Computed values

- orthorhombic Ta4NiP (space group Cccm): r2SCAN formation energy from the elements -0.63 eV per atom
- Fe8Co7B2 (space group P4/mbm): r2SCAN formation energy from the elements -0.11 eV per atom
- hexagonal YGa3 (space group P6_3/mmc): r2SCAN formation energy from the elements -0.58 eV per atom
- tetragonal Pa2SnO2 (space group I4/mmm): r2SCAN formation energy from the elements -2.43 eV per atom
- tetragonal Nb2CoB2 (space group P4/mbm): r2SCAN formation energy from the elements -0.66 eV per atom
- hexagonal Y2HTe (space group P6_3mc): r²SCAN+rVV10 formation energy from the elements -1.09 eV per atom
- cubic Ba2TiSnO6 (space group Fm-3m): r2SCAN formation energy from the elements -2.94 eV per atom
- chalcopyrite BeGeN2: r²SCAN+rVV10 formation energy from the elements -0.81 eV per atom
- ScInTeO6 (space group P321): r²SCAN+rVV10 formation energy from the elements -2.21 eV per atom
- monoclinic Ta2N3F (space group C2/m): r2SCAN formation energy from the elements -1.69 eV per atom
- orthorhombic DyRu2SiC (space group Cmcm): r2SCAN formation energy from the elements -0.71 eV per atom
- TaVCr (space group Cmcm): PBEsol formation energy from the elements -0.15 eV per atom